First-principles data

anhydrous copper nitroprusside (FeCuC5N6O) by r2SCAN meta-GGA → lowest photon energy hν with α ≥ 10 μm⁻¹ 3.144 eV, reflectivity at 589 nm 9.624 %, refractive index at 589 nm 1.899, extinction coefficient at 589 nm 0.011, refractive index at 193 nm 1.957, extinction coefficient at 193 nm 0.416